DFT results

* a-SiO$_{2}$ with an OH site density of 4.1 sites/nm², reaction [C6H5O3P]H* + Ru(EtCp)2 → [C6H5O3P]Ru(EtCp)* + EtCpH (Ru(EtCp)2 = bis(ethylcyclopentadienyl)ruthenium) at a full inhibitor layer of phenylphosphonic acid (bound by PhPO3H2 + OH* → PC6H6O3* + H2O; 3.4 per nm²), less one molecule per cell,, slab cell with a surface area of 1.45 nm²: r2SCAN+rVV10 (remark: not checked against measurements; one patch of a glass that a learned potential made; the slab has a lower form) energy change of reaction from isolated reactants to adsorbed products 0.40 eV
* a-HfO$_{2}$ with an OH site density of 6.7 sites/nm², reaction O-H* + Hf(NMe2)4 → O-Hf(NMe2)3* + HNMe2 (Hf(NMe2)4 = tetrakis(dimethylamido)hafnium) at a full inhibitor layer of benzoic acid (bound by PhCOOH + OH* → C7H5O2* + H2O; 5.0 per nm²), less one molecule per cell,, 1.19 nm² slab cell, gas phase at 10 Pa: transition-state theory on rev-vdW-DF2//r2SCAN+rVV10 (remark: not checked against measurements; a higher saddle may lie on the way; a surface atom is drawn up, over an unknown barrier; an unconfirmed saddle; includes a rearrangement of the surface; one patch of a glass that a learned potential made; other bonds change too; the inhibitors move aside, over an unknown barrier; with estimated vibrations) log10 of the net rate per site in s⁻¹ at 150 °C, for this reaction in the absence of competing ones -32.8, log10 of the net rate per site in s⁻¹ at 250 °C, for this reaction in the absence of competing ones -27.6, log10 of the net rate per site in s⁻¹ at 350 °C, for this reaction in the absence of competing ones -24.0
* clean (111) surface of copper, reaction SiH3(NSi2H6) → SiH3* + NSi2H6* at a full inhibitor layer of aniline (bound by aniline → C6H6N* + ½ H2; 5.4 per nm²), slab cell with a surface area of 1.48 nm²: r2SCAN+rVV10 (remark: not checked against measurements; the top may be a constrained point on the way into the layer) transition-state energy relative to the separated reactants 4.36 eV, ΔE$_{TS}$ = E$_{TS}$(with inhibitor) − E$_{TS}$(without inhibitor), best site on each surface 4.86 eV
* TiN(111), with a full layer of O in the places of the next N, and H on one O in three, carrying the product of O-H* + Ru(dmbd)(CO)3 → O-Ru(CO)3(dmbd·H)*, H2 adsorbed, 0.93 nm² slab cell, gas phase at 10 Pa: transition-state theory on optB88-vdW//r2SCAN+rVV10 (remark: not checked against measurements; includes a rearrangement of the surface) log10(equilibrium coverage) of the molecularly adsorbed species at 250 °C, as a fraction of sites and with reactions neglected -9.5
* (0001) surface of wurtzite CoO bearing 5.7 bridging OH groups per square nanometre, representing cobalt native oxide, bis(ethylbenzene)molybdenum adsorbed, 1.40 nm² slab cell, gas phase at 10 Pa: transition-state theory on r2SCAN+rVV10 (remark: not checked against measurements) log10(equilibrium coverage) of the molecularly adsorbed species at 250 °C, as a fraction of sites and with reactions neglected -4.5
* W(110) surface covered by half a monolayer of oxygen on triply coordinated sites in a (2×1) pattern, reaction MoCl5 → MoCl4* + Cl* at a full inhibitor layer of aniline (bound by aniline → C6H6N* + ½ H2; 3.5 per nm²), less one molecule per cell,, slab cell with a surface area of 1.70 nm²: r2SCAN+rVV10 (remark: an unconfirmed saddle) reacting Mo-Cl distance at the transition state 3.21 Å, reacting Cl-W distance at the transition state 2.54 Å, reacting Mo-O distance at the transition state 2.60 Å
* amorphous Si3N4 with 4.3 NH2 and 4.3 NH per nm², reaction N-H* + Ir(MeCp)(chd) → N-Ir(MeCp)(chd·H)* (Ir(MeCp)(chd) = (1,3-cyclohexadiene)(methylcyclopentadienyl)iridium), 1.16 nm² cell, gas at 10 Pa: transition-state theory on optB88-vdW//r2SCAN+rVV10 (remark: r2SCAN+rVV10 missed its lab check on sticking probabilities; its edge-sharing tetrahedra may be unusually reactive; one patch of a glass that a learned potential made; the saddle may be that of another motion; the slab has a lower form; with estimated vibrations) base-10 logarithm of the unimolecular rate constant from the adsorbed state in s⁻¹ at 250 °C -5.8
* H:Si$_{0.5}$Ge$_{0.5}$(100)-2×1 (one H per dimer atom) vs a-SiO$_{2}$ (4.1 OH nm⁻²), initial uptake of GeCl4 with no inhibitor, 10 Pa precursor partial pressure: transition-state theory on optB88-vdW//r2SCAN+rVV10 (no better than guessing on published processes) (remark: r2SCAN+rVV10 missed its lab check on sticking probabilities; first steps on ideal surfaces, not a film's selectivity; one patch of a glass that a learned potential made; the limits are for a further step that takes 1 s or no time; the reference surface relaxed to a lower form; the slab has a lower form; this approach missed its lab check on selectivity; uptake on H-terminated SiGe may be too low; uptake on SiO2 may be too high) lower bound on log10 of the ratio of the uptake rate on H-terminated SiGe to that on SiO$_{2}$ at 400 °C -4.1, lower bound on log10 of the ratio of the uptake rate on H-terminated SiGe to that on SiO$_{2}$ at 500 °C -3.7, lower bound on log10 of the ratio of the uptake rate on H-terminated SiGe to that on SiO$_{2}$ at 600 °C -3.1, log10 relative uptake rate on H-terminated SiGe vs. SiO$_{2}$ at 400 °C (upper limit) -0.7, log10 relative uptake rate on H-terminated SiGe vs. SiO$_{2}$ at 500 °C (upper limit) -0.5, log10 relative uptake rate on H-terminated SiGe vs. SiO$_{2}$ at 600 °C (upper limit) -0.3
* Si(100)-(2×1) with two H per dimer, one on each dimer atom, reaction Si-H* + SnCl4 → Si-SnCl3* + HCl, 1.18 nm² slab cell, gas phase at 10 Pa: transition-state theory on rev-vdW-DF2//r2SCAN+rVV10 (remark: this method missed its lab check on sticking probabilities; an approximate top, which may be no true saddle) log10 of the net rate per site in s⁻¹ at 150 °C, for this reaction in the absence of competing ones -8.2, log10 of the net rate per site in s⁻¹ at 250 °C, for this reaction in the absence of competing ones -6.5, log10 of the net rate per site in s⁻¹ at 350 °C, for this reaction in the absence of competing ones -5.4, log10 of the net rate per site in s⁻¹ at 450 °C, for this reaction in the absence of competing ones -4.5
* wurtzite-phase ZnO(0001) hydroxylated to a coverage of 5.6 bridge-bonded OH per nm², reaction O-H* + Hf(NMe2)4 → O-Hf(NMe2)3* + HNMe2 (Hf(NMe2)4 = tetrakis(dimethylamido)hafnium) at a full inhibitor layer of aniline (bound by aniline + OH* → C6H6N* + H2O; 4.9 per nm²), 1.44 nm² slab cell, gas phase at 10 Pa: transition-state theory on HSE06-D3(BJ)//r2SCAN+rVV10 (remark: not checked against measurements; from a constrained structure, not a true saddle; its electronic state is in doubt; the polar slab has an unscreened field; with estimated vibrations) activation energy for reaction out of the adsorbed state from the Arrhenius equation at 250 °C 7.12 eV, base-10 logarithm of the unimolecular rate constant from the adsorbed state in s⁻¹ at 250 °C -61.0, log10 of the reactive uptake coefficient at 250 °C -74.3
* a-Al$_{2}$O$_{3}$ with an OH site density of 7.2 sites/nm², reaction MoF6 → MoF5* + F* at a full inhibitor layer of butylphosphonic acid (bound by BuPO3H2 + OH* → PC4H10O3* + H2O; 5.4 per nm²), less one molecule per cell,, 1.11 nm² slab cell, gas phase at 10 Pa: transition-state theory on rev-vdW-DF2//r2SCAN+rVV10 (remark: not checked against measurements; a higher saddle may lie on the way; an unconfirmed saddle; one patch of a glass that a learned potential made; the reference layer relaxed to a lower form; the slab has a lower form; with estimated vibrations) base-10 logarithm of the unimolecular rate constant from the adsorbed state in s⁻¹ at 400 °C 1.6
* a-Ta$_{2}$O$_{5}$ with 4.7 OH nm⁻², bearing O-Ru(C$_{5}$H$_{5}$)(CO)$_{2}$* from O-H* + CpRu(CO)2Et → O-Ru(C$_{5}$H$_{5}$)(CO)$_{2}$* + C$_{2}$H$_{6}$, reaction Ru(C5H5)(CO)2* + H2 → RuH(CO)2* + CpH, slab cell with a surface area of 1.27 nm²: r2SCAN+rVV10 (remark: one patch of a glass that a learned potential made; the slab has a lower form) H–C separation at the saddle point for the bond that forms 1.56 Å, Ru–H separation at the saddle point for the bond that forms 1.60 Å, H-H distance at the transition state, for a bond that the reaction breaks 1.88 Å, lower bound on the imaginary frequency of the transition state 660 cm^-1
* clean (110) surface of molybdenum, reaction C6H17N2Si* → CH2* + C5H15N2Si* at a full inhibitor layer of bis(dimethylamino)dimethylsilane (bound by SiMe2(NMe2)2 → SiC6H17N2* + ½ H2; 2.0 per nm²), slab cell with a surface area of 1.54 nm²: transition-state theory on r2SCAN+rVV10 (remark: this method missed its lab check on layers' densities and losses; with estimated vibrations) forward Arrhenius activation energy at 250 °C 0.22 eV, base-10 logarithm of the forward frequency factor in s⁻¹ at 250 °C 12.8, log10(k$_{f}$/s⁻¹) at 250 °C 10.7, lg(r$_{f}$ / s⁻¹) per site, reverse reaction excluded, T = 250 °C 10.7
* clean (0001) surface of ruthenium, reaction Si(NCO)4 → Si(NCO)3* + NCO*, slab cell with a surface area of 1.01 nm²: rev-vdW-DF2//r2SCAN+rVV10 (remark: not checked against measurements) ΔE$_{rxn}$ (separated reactants → adsorbed products, surface annealed) -2.11 eV
* hydroxylated m-ZrO$_{2}$($\bar{1}$11) with 4.5 bridging OH/nm², reaction MoO2(acac)2 → MoO2(acac)* + acac* (MoO2(acac)2 = bis(acetylacetonato)dioxomolybdenum), slab cell with a surface area of 1.33 nm²: rev-vdW-DF2//r2SCAN+rVV10 (remark: r2SCAN+rVV10 missed its lab check on barriers; a lower path may exist; the saddle may be that of another motion) transition-state energy relative to the separated reactants -0.86 eV
* clean C54-TiSi$_{2}$(001), reaction Hf(NMe2)4 → C8H23HfN4* + H* (by C-H scission; Hf(NMe2)4 = tetrakis(dimethylamido)hafnium) at a full inhibitor layer of pyridine (bound by pyridine → C5H4N* + H*; 3.8 per nm²), 1.57 nm² slab cell, gas phase at 10 Pa: transition-state theory on r2SCAN+rVV10 (remark: not checked against measurements; assumes that the H is carried off; the slab has a lower form; with estimated vibrations) log10 of the net rate per site in s⁻¹ at 150 °C, for this reaction in the absence of competing ones -27.6, log10 of the net rate per site in s⁻¹ at 250 °C, for this reaction in the absence of competing ones -23.7, log10 of the net rate per site in s⁻¹ at 350 °C, for this reaction in the absence of competing ones -21.0